Relaxed structures from a DFT study of the ligand transfer F* + HBr → Br* + HF, which hands Br to a top Sn atom (originally bonded to 5 O and 1 F) on fluorinated rutile SnO2(110), with 9.3 F per nm²

They can include metastable forms and reference structures, such as a clean host or a free molecule. Learned potentials proposed many of the starting structures, and made any amorphous part.

A slab (BrF24HO84Sn48), relaxed in r2SCAN+rVV10 with the first 78 atoms held:
158
Lattice="11.7086 0 0 4.0184 10.9974 0 0 0 30" pbc="T T F"
F 2.622 1.834 6.001
F 5.241 3.667 6.001
F 7.865 5.499 6.001
F 10.487 7.33 6.001
F 13.108 9.16 6
F 4.019 10.996 6
F 7.162 0.92 6.77
F 9.783 2.751 6.77
F 12.404 4.586 6.769
F 3.317 6.419 6.77
F 5.939 8.251 6.77
F 8.559 10.085 6.769
Sn 11.705 0.003 7.896
Sn 2.618 1.837 7.897
Sn 5.239 3.67 7.898
Sn 7.86 5.502 7.898
Sn 10.481 7.336 7.897
Sn 13.102 9.168 7.897
O 9.626 0.187 8.003
O 4.697 1.655 8.011
O 12.247 2.02 8.004
O 7.318 3.487 8.01
O 3.159 3.853 8.006
O 9.939 5.321 8.011
O 5.781 5.686 8.006
O 12.56 7.154 8.012
O 8.402 7.519 8.005
O 3.473 8.987 8.01
O 11.023 9.352 8.005
O 6.094 10.82 8.011
Sn 5.851 0.004 8.1
Sn 8.472 1.837 8.101
Sn 11.093 3.67 8.098
Sn 13.714 5.503 8.1
Sn 4.627 7.336 8.1
Sn 7.248 9.169 8.099
O 7.161 0.921 9.353
O 9.782 2.755 9.352
O 12.402 4.587 9.352
O 3.316 6.42 9.352
O 5.937 8.254 9.352
O 8.558 10.087 9.352
O 11.704 0.006 9.982
O 2.617 1.838 9.983
O 5.239 3.671 9.983
O 7.86 5.503 9.983
O 10.481 7.336 9.983
O 13.102 9.17 9.983
Sn 1.308 0.92 11.277
Sn 3.929 2.753 11.277
Sn 6.55 4.586 11.278
Sn 9.171 6.419 11.278
Sn 11.792 8.252 11.277
Sn 14.413 10.085 11.277
O 9.217 0.772 11.363
Sn 7.162 0.921 11.416
O 5.106 1.071 11.364
O 11.839 2.604 11.364
Sn 9.783 2.753 11.415
O 7.727 2.903 11.363
O 2.751 4.437 11.364
Sn 12.404 4.586 11.414
O 10.348 4.736 11.364
O 5.373 6.27 11.362
Sn 3.317 6.42 11.415
O 12.969 6.569 11.362
O 7.994 8.103 11.363
Sn 5.938 8.252 11.415
O 3.882 8.402 11.363
O 10.614 9.936 11.362
Sn 8.559 10.085 11.415
O 6.503 10.235 11.362
O 11.706 0.004 12.594
O 2.618 1.837 12.595
O 5.239 3.671 12.595
O 7.86 5.504 12.595
O 10.482 7.336 12.595
O 13.102 9.169 12.594
O 7.162 0.924 13.453
O 9.782 2.755 13.454
O 12.403 4.587 13.453
O 3.317 6.42 13.454
O 5.936 8.253 13.454
O 8.557 10.087 13.452
Sn 11.705 0.005 14.63
Sn 2.617 1.838 14.632
Sn 5.239 3.671 14.632
Sn 7.86 5.504 14.631
Sn 10.483 7.338 14.636
Sn 13.1 9.168 14.636
O 9.649 0.153 14.687
O 4.673 1.688 14.686
O 12.27 1.987 14.683
O 7.295 3.521 14.686
O 3.183 3.82 14.685
O 9.916 5.355 14.69
O 5.804 5.653 14.683
O 12.538 7.186 14.681
O 8.426 7.486 14.685
O 3.449 9.02 14.69
O 11.045 9.321 14.678
O 6.071 10.852 14.685
Sn 5.851 0.005 14.767
Sn 8.473 1.838 14.772
Sn 11.094 3.671 14.772
Sn 13.714 5.503 14.77
Sn 4.626 7.336 14.773
Sn 7.248 9.168 14.768
O 7.161 0.918 16.065
O 9.784 2.75 16.065
O 12.406 4.587 16.066
O 3.316 6.418 16.067
O 5.941 8.252 16.066
O 8.561 10.084 16.062
O 11.708 0.008 16.693
O 2.615 1.839 16.695
O 5.238 3.672 16.695
O 7.853 5.508 16.692
O 10.486 7.349 16.7
O 13.089 9.168 16.7
Sn 1.307 0.923 17.95
Sn 3.926 2.757 17.945
Sn 6.548 4.588 17.949
Sn 9.17 6.418 17.936
Sn 14.414 10.086 17.937
O 9.236 0.74 18.046
O 5.077 1.102 18.035
O 11.861 2.571 18.044
O 7.702 2.939 18.035
O 2.773 4.407 18.045
O 10.324 4.764 18.03
O 5.395 6.238 18.046
O 8.018 8.077 18.048
Sn 11.791 8.254 17.981
O 3.864 8.435 18.033
O 6.483 10.271 18.047
Sn 7.16 0.926 18.148
O 12.945 6.603 18.051
O 10.633 9.906 18.068
Sn 8.556 10.088 18.142
Sn 9.782 2.754 18.151
Sn 12.401 4.588 18.152
Sn 3.315 6.423 18.153
Sn 5.938 8.252 18.151
F 11.705 0.004 19.273
F 2.621 1.836 19.279
F 5.238 3.665 19.277
F 7.861 5.503 19.272
F 10.464 7.308 19.274
F 13.135 9.173 19.276
F 7.112 0.952 20.048
F 9.77 2.753 20.048
F 12.397 4.58 20.049
F 5.948 8.264 20.05
F 3.322 6.426 20.051
F 8.561 10.115 20.057
H 10.071 9.789 21.319
Br 11.17 9.067 21.882

A slab (BrF24HO84Sn48), relaxed in r2SCAN+rVV10 with the first 78 atoms held:
158
Lattice="11.7086 0 0 4.0184 10.9974 0 0 0 30" pbc="T T F"
F 2.622 1.834 6.001
F 5.241 3.667 6.001
F 7.865 5.499 6.001
F 10.487 7.33 6.001
F 13.108 9.16 6
F 4.019 10.996 6
F 7.162 0.92 6.77
F 9.783 2.751 6.77
F 12.404 4.586 6.769
F 3.317 6.419 6.77
F 5.939 8.251 6.77
F 8.559 10.085 6.769
Sn 11.705 0.003 7.896
Sn 2.618 1.837 7.897
Sn 5.239 3.67 7.898
Sn 7.86 5.502 7.898
Sn 10.481 7.336 7.897
Sn 13.102 9.168 7.897
O 9.626 0.187 8.003
O 4.697 1.655 8.011
O 12.247 2.02 8.004
O 7.318 3.487 8.01
O 3.159 3.853 8.006
O 9.939 5.321 8.011
O 5.781 5.686 8.006
O 12.56 7.154 8.012
O 8.402 7.519 8.005
O 3.473 8.987 8.01
O 11.023 9.352 8.005
O 6.094 10.82 8.011
Sn 5.851 0.004 8.1
Sn 8.472 1.837 8.101
Sn 11.093 3.67 8.098
Sn 13.714 5.503 8.1
Sn 4.627 7.336 8.1
Sn 7.248 9.169 8.099
O 7.161 0.921 9.353
O 9.782 2.755 9.352
O 12.402 4.587 9.352
O 3.316 6.42 9.352
O 5.937 8.254 9.352
O 8.558 10.087 9.352
O 11.704 0.006 9.982
O 2.617 1.838 9.983
O 5.239 3.671 9.983
O 7.86 5.503 9.983
O 10.481 7.336 9.983
O 13.102 9.17 9.983
Sn 1.308 0.92 11.277
Sn 3.929 2.753 11.277
Sn 6.55 4.586 11.278
Sn 9.171 6.419 11.278
Sn 11.792 8.252 11.277
Sn 14.413 10.085 11.277
O 9.217 0.772 11.363
Sn 7.162 0.921 11.416
O 5.106 1.071 11.364
O 11.839 2.604 11.364
Sn 9.783 2.753 11.415
O 7.727 2.903 11.363
O 2.751 4.437 11.364
Sn 12.404 4.586 11.414
O 10.348 4.736 11.364
O 5.373 6.27 11.362
Sn 3.317 6.42 11.415
O 12.969 6.569 11.362
O 7.994 8.103 11.363
Sn 5.938 8.252 11.415
O 3.882 8.402 11.363
O 10.614 9.936 11.362
Sn 8.559 10.085 11.415
O 6.503 10.235 11.362
O 11.706 0.004 12.594
O 2.618 1.837 12.595
O 5.239 3.671 12.595
O 7.86 5.504 12.595
O 10.482 7.336 12.595
O 13.102 9.169 12.594
O 7.161 0.923 13.454
O 9.782 2.755 13.454
O 12.403 4.587 13.453
O 3.317 6.421 13.454
O 5.937 8.254 13.454
O 8.558 10.087 13.454
Sn 11.705 0.005 14.63
Sn 2.618 1.838 14.632
Sn 5.238 3.671 14.633
Sn 7.859 5.504 14.631
Sn 10.482 7.338 14.635
Sn 13.1 9.169 14.634
O 9.649 0.153 14.685
O 4.673 1.689 14.687
O 12.271 1.988 14.682
O 7.294 3.521 14.686
O 3.183 3.82 14.684
O 9.916 5.355 14.69
O 5.803 5.653 14.683
O 12.538 7.186 14.682
O 8.426 7.486 14.685
O 3.449 9.02 14.69
O 11.046 9.32 14.678
O 6.071 10.853 14.686
Sn 5.851 0.005 14.771
Sn 8.472 1.837 14.771
Sn 11.093 3.671 14.771
Sn 13.714 5.504 14.77
Sn 4.627 7.337 14.772
Sn 7.249 9.169 14.771
O 7.162 0.919 16.066
O 9.785 2.749 16.065
O 12.406 4.585 16.065
O 3.317 6.417 16.066
O 5.941 8.25 16.065
O 8.561 10.084 16.067
O 11.706 0.012 16.692
O 2.615 1.842 16.696
O 5.236 3.675 16.696
O 7.852 5.506 16.692
O 10.484 7.348 16.697
O 13.091 9.17 16.697
Sn 1.307 0.923 17.949
Sn 3.926 2.756 17.947
Sn 6.547 4.588 17.949
Sn 9.169 6.419 17.935
Sn 14.415 10.087 17.934
O 9.238 0.74 18.048
O 5.08 1.105 18.036
O 7.702 2.939 18.038
O 10.323 4.765 18.029
O 12.944 6.605 18.044
O 8.016 8.074 18.047
Sn 11.79 8.256 17.973
O 3.863 8.436 18.029
O 6.48 10.27 18.043
O 11.862 2.574 18.051
O 2.772 4.408 18.052
O 5.393 6.237 18.051
O 10.637 9.906 18.059
Sn 7.16 0.925 18.152
Sn 9.782 2.754 18.15
Sn 12.4 4.59 18.151
Sn 3.314 6.424 18.151
Sn 5.938 8.253 18.151
Sn 8.557 10.088 18.152
F 11.705 0.003 19.273
F 2.619 1.839 19.28
F 5.238 3.668 19.279
F 7.861 5.503 19.273
F 10.472 7.301 19.271
F 13.138 9.165 19.273
F 9.777 2.762 20.049
F 5.93 8.261 20.05
F 7.137 0.949 20.05
F 12.392 4.607 20.05
F 3.301 6.442 20.051
F 8.557 10.108 20.053
Br 11.157 9.12 21.838
H 12.076 8.133 22.291

A slab (BrF23O84Sn48), relaxed in r2SCAN+rVV10 with the first 78 atoms held:
156
Lattice="11.7086 0 0 4.0184 10.9974 0 0 0 30" pbc="T T F"
F 2.622 1.834 6.001
F 5.241 3.667 6.001
F 7.865 5.499 6.001
F 10.487 7.33 6.001
F 13.108 9.16 6
F 4.019 10.996 6
F 7.162 0.92 6.77
F 9.783 2.751 6.77
F 12.404 4.586 6.769
F 3.317 6.419 6.77
F 5.939 8.251 6.77
F 8.559 10.085 6.769
Sn 11.705 0.003 7.896
Sn 2.618 1.837 7.897
Sn 5.239 3.67 7.898
Sn 7.86 5.502 7.898
Sn 10.481 7.336 7.897
Sn 13.102 9.168 7.897
O 9.626 0.187 8.003
O 4.697 1.655 8.011
O 12.247 2.02 8.004
O 7.318 3.487 8.01
O 3.159 3.853 8.006
O 9.939 5.321 8.011
O 5.781 5.686 8.006
O 12.56 7.154 8.012
O 8.402 7.519 8.005
O 3.473 8.987 8.01
O 11.023 9.352 8.005
O 6.094 10.82 8.011
Sn 5.851 0.004 8.1
Sn 8.472 1.837 8.101
Sn 11.093 3.67 8.098
Sn 13.714 5.503 8.1
Sn 4.627 7.336 8.1
Sn 7.248 9.169 8.099
O 7.161 0.921 9.353
O 9.782 2.755 9.352
O 12.402 4.587 9.352
O 3.316 6.42 9.352
O 5.937 8.254 9.352
O 8.558 10.087 9.352
O 11.704 0.006 9.982
O 2.617 1.838 9.983
O 5.239 3.671 9.983
O 7.86 5.503 9.983
O 10.481 7.336 9.983
O 13.102 9.17 9.983
Sn 1.308 0.92 11.277
Sn 3.929 2.753 11.277
Sn 6.55 4.586 11.278
Sn 9.171 6.419 11.278
Sn 11.792 8.252 11.277
Sn 14.413 10.085 11.277
O 9.217 0.772 11.363
Sn 7.162 0.921 11.416
O 5.106 1.071 11.364
O 11.839 2.604 11.364
Sn 9.783 2.753 11.415
O 7.727 2.903 11.363
O 2.751 4.437 11.364
Sn 12.404 4.586 11.414
O 10.348 4.736 11.364
O 5.373 6.27 11.362
Sn 3.317 6.42 11.415
O 12.969 6.569 11.362
O 7.994 8.103 11.363
Sn 5.938 8.252 11.415
O 3.882 8.402 11.363
O 10.614 9.936 11.362
Sn 8.559 10.085 11.415
O 6.503 10.235 11.362
O 11.706 0.004 12.594
O 2.618 1.837 12.595
O 5.239 3.671 12.595
O 7.86 5.504 12.595
O 10.482 7.336 12.595
O 13.102 9.169 12.594
O 7.162 0.921 13.461
O 9.777 2.75 13.455
O 12.405 4.587 13.451
O 3.317 6.42 13.453
O 5.937 8.252 13.452
O 8.564 10.089 13.455
Sn 11.705 0.005 14.63
Sn 2.618 1.837 14.63
Sn 5.239 3.67 14.632
Sn 7.861 5.503 14.631
Sn 10.481 7.337 14.631
Sn 13.103 9.169 14.631
O 9.649 0.153 14.688
O 4.674 1.689 14.688
O 12.271 1.987 14.682
O 7.294 3.521 14.688
O 3.183 3.82 14.684
O 9.916 5.354 14.682
O 5.804 5.653 14.684
O 12.537 7.187 14.684
O 8.425 7.485 14.683
O 3.45 9.02 14.684
O 11.047 9.319 14.688
O 6.071 10.852 14.682
Sn 5.857 0.008 14.787
Sn 8.467 1.833 14.786
Sn 11.093 3.67 14.764
Sn 13.715 5.503 14.77
Sn 4.627 7.336 14.771
Sn 7.249 9.17 14.764
O 7.162 0.921 16.096
O 9.787 2.757 16.062
O 12.403 4.586 16.062
O 3.316 6.42 16.064
O 5.938 8.253 16.062
O 8.555 10.083 16.062
O 11.707 0.005 16.692
O 2.616 1.837 16.692
O 5.238 3.672 16.694
O 7.861 5.505 16.693
O 10.481 7.334 16.692
O 13.104 9.167 16.694
Sn 1.307 0.921 17.944
Sn 3.926 2.754 17.942
Sn 6.55 4.589 17.943
Sn 9.171 6.42 17.944
Sn 11.792 8.25 17.942
Sn 14.415 10.085 17.941
O 9.25 0.743 18.036
O 5.073 1.099 18.037
O 11.866 2.573 18.035
O 7.711 2.944 18.037
O 2.775 4.405 18.041
O 10.328 4.773 18.035
O 5.395 6.237 18.041
O 12.947 6.602 18.041
O 8.014 8.066 18.036
O 3.858 8.434 18.04
O 10.631 9.896 18.036
O 6.475 10.266 18.036
Sn 9.789 2.758 18.14
Sn 12.405 4.587 18.147
Sn 3.317 6.42 18.149
Sn 5.937 8.252 18.147
Sn 8.553 10.081 18.14
Sn 7.162 0.921 18.217
F 11.706 0.004 19.275
F 2.617 1.838 19.275
F 5.239 3.67 19.273
F 7.86 5.505 19.276
F 10.482 7.335 19.276
F 13.103 9.169 19.273
F 9.82 2.779 20.04
F 12.407 4.588 20.045
F 3.318 6.42 20.047
F 5.934 8.25 20.045
F 8.523 10.06 20.04
Br 7.162 0.919 20.677
